First-principles data

Ba2Ta2O7 in Cmcm, Sr-on-Ba substitution (12-fold site), substitution level 1/8 by MACE-MPA-0 (machine-learned potential) -> ΔE_sub -0.17 eV
SiSn in Cm by LAK -> mean density of states in a window of roughly ±0.4 eV centred on EF 0.046 states/eV per atom
Ti4AuAg in P4/mmm, neutral Ti-on-Au antisite, 24-atom cell, from the pure elements by GGA-PBEsol -> formation energy 1.35 eV
BeH2 in I-42d, (110) surface, 5.6 Å film by r²SCAN -> electron affinity 3.18 eV
PdIn in C2/m, neutral Pd-on-In antisite (next to 5 In and 6 Pd), in the indium-rich limit, using a cell of 30 atoms by HSE (remark: doubtful: it includes the strain energy of another functional's geometry) -> formation energy 2.27 eV
AlGeTe3, sheet by r²SCAN -> a-axis lattice constant 6.961 Å, geometric thickness (center to center of the outermost atoms) 3.532 Å
BiAlO3, (001) film, about 10 Å thick (on the ordered crystal's own axes), with Ga for the outermost Bi by GGA-PBEsol -> ionization potential (IP) 5.28 eV
Fe4Co3PtNi2 in Amm2 by HSE -> calculated band gap Eg 0.00 eV
LiVTiSe4 in Cm by HSE -> mean density of states in a window of roughly ±0.2 eV centred on EF 0.057 states/eV per atom, spin polarization P close to the Fermi level 53.66 %, maximum atom-resolved spin moment 1.818 μB
Ca6Zn5Sn in Immm by SG4 -> mean density of states in a window of roughly ±0.4 eV centred on EF 0.559 states/eV per atom
L10 FeNi in P4/mmm, (110) surface, 8.7 Å film by WC -> mean density of states in a window of roughly ±0.2 eV centred on EF 0.844 states/eV per atom, spin polarization P close to the Fermi level -61.87 %, maximum atom-resolved spin moment 2.984 μB
LaAg4Sn in F-43m, neutral Sn-on-Ag antisite, 24 atoms per supercell by r²SCAN -> average outward relaxation of the first-neighbor shell around the defect 0.053 Å, displacement d_max of the most displaced host atom 0.234 Å